DFT results

| Compound | Space group | Theory | E_onset (direct absorption, α = 1/μm) [eV] | Theoretical absorption onset relative to the band gap [eV] | E_onset (direct absorption, α = 10/μm) [eV] | Direct-transition absorption coefficient α(589 nm) [per μm] | Theoretical maximum power conversion efficiency of a 0.5 μm thick solar cell from direct absorption [%] |
|---|---|---|---|---|---|---|---|
| C17H20AlNS | P-1, No. 2 | r2SCAN+rVV10 shifted to the HSE06 gap | 3.56 | 0.03 | 3.59 | 0.00 | 1.0 |
| TlK3Br6 | P21/c, No. 14 | r2SCAN+rVV10 shifted to the HSE06 gap | 3.00 | 0.09 | 3.12 | 0.00 | 4.5 |